First-principles data

PBE+D3(BJ) predicts that neutral Va_{Se} in WNbS₂Se₂ (P6̄m2, hexagonal) (24-atom host supercell) (remark: doubtful) has a DOS within ~0.4 eV of E_F of 0.453 states/eV per atom. AM05 gives Fe_{Ni} in NiRu₃ (P6̄m2, hexagonal) (+1% (0001) epitaxial strain, dopant fraction 1/9) a DOS within ~0.4 eV of E_F of 1.062 states/eV per atom, a spin polarization around the Fermi energy of -4.01 %, a net μ_spin per cell of 3.333 μB and a max. atomic spin moment m_s of 2.574 μB. PBE gives Si_{As} in Cu2Sb-type Mn₂As (1 of 8 replaced) a DOS within ~0.4 eV of E_F of 0.689 states/eV per atom, a spin polarization around the Fermi energy of -22.10 %, a net μ_spin per cell of 40.29 μB and a max. atomic spin moment m_s of 3.095 μB. r²SCAN+rVV10 gives a neutral Ta interstitial in TaWS4 (Cm) (36-atom cell) a DOS within ~0.4 eV of E_F of 0.114 states/eV per atom. PBE+D2 predicts that MoCuNaN₂ (P4̄m2, tetragonal) has a DOS within ~0.4 eV of E_F of 0.523 states/eV per atom. LDA predicts that HfTi₂CN₂ (P3̄m1, trigonal) has a DOS within ~0.4 eV of E_F of 0.316 states/eV per atom. PBEsol gives a neutral Al vacancy in B2 NiAl (Pm-3m) (32-atom cell) a DOS within ~0.4 eV of E_F of 0.470 states/eV per atom. PBE predicts that Sc₇ZrN₈ (Fm3̄m, cubic) has a DOS within ~0.4 eV of E_F of 0.102 states/eV per atom and a mixing enthalpy with respect to Fm3̄m ScN and Fm3̄m ZrN of -32.81 meV atom⁻¹. PBEsol gives HfTi3Si8 (Amm2) a DOS within ~0.4 eV of E_F of 0.288 states/eV per atom. PBE predicts that Cl_{C} (next to 4 Ti and 2 W) in Ti₅WC₆ (P1̄, triclinic) (1 of 18 replaced) has a DOS within ~0.4 eV of E_F of 0.266 states/eV per atom. PBE+rVV10L gives neutral Va_{W} in WTiBSe (P6̄m2, hexagonal) (32-atom host supercell) a DOS within ~0.4 eV of E_F of 0.355 states/eV per atom. r²SCAN+SOC predicts that C15 V₂Ta (Fd3̄m, cubic) has a DOS within ~0.4 eV of E_F of 1.257 states/eV per atom. PBEsol predicts that neutral Va_{Zr} in ZrSiO (P4/nmm, tetragonal) (24-atom host supercell) has a DOS within ~0.4 eV of E_F of 0.171 states/eV per atom. PBEsol predicts that Zn_{Ga} in GaAlAsBi (R3m, rhombohedral) (1 of 7 replaced) has a DOS within ~0.4 eV of E_F of 0.114 states/eV per atom. LDA predicts that Ruddlesden–Popper V₂Sr₃O₇ (I4/mmm, tetragonal) (remark: doubtful: the average over energy may be far from the value at the Fermi level itself, and can even change the other way) has a DOS within ~0.4 eV of E_F of 0.301 states/eV per atom. PBEsol gives neutral Se_{Cu} (site 1 of 3) in NiCuSe₂ (P3m1, trigonal) (36-atom host supercell) a DOS within ~0.4 eV of E_F of 0.532 states/eV per atom. r²SCAN gives Se_{N} in Ti₂CN (R3̄m, rhombohedral) (x_Se = 14.3%) a DOS within ~0.4 eV of E_F of 0.335 states/eV per atom. r²SCAN+rVV10 gives neutral Bᵢ in L10 FeNi (P4/mmm, tetragonal) (32-atom host supercell) a DOS within ~0.4 eV of E_F of 0.557 states/eV per atom, a spin polarization around the Fermi energy of -50.26 %, a net μ_spin per cell of 54.21 μB and a max. atomic spin moment m_s of 2.914 μB. PBEsol gives TcLiAgCl₆ (R3, rhombohedral) (remark: doubtful) a DOS within ~0.4 eV of E_F of 0.806 states/eV per atom. rev-vdW-DF2 predicts that a neutral Se vacancy (site 3 of 3) in TiPtSSe3 (P3m1) (24-atom cell) has a DOS within ~0.4 eV of E_F of 0.380 states/eV per atom. optB88-vdW predicts that As_{Se} (site 2 of 3) in Pd₂Se₃S (Pc, monoclinic) (x_As = 16.7%) has a DOS within ~0.4 eV of E_F of 0.515 states/eV per atom. r²SCAN predicts that a neutral Fe-on-Co antisite in Fe2Co (R32) (24-atom cell) has a DOS within ~0.4 eV of E_F of 1.428 states/eV per atom. AM05 gives HgPt₅P (P4/mmm, tetragonal) a DOS within ~0.4 eV of E_F of 0.479 states/eV per atom. PBEsol predicts that fcc Ir (Fm3̄m, cubic) has a DOS within ~0.4 eV of E_F of 0.990 states/eV per atom.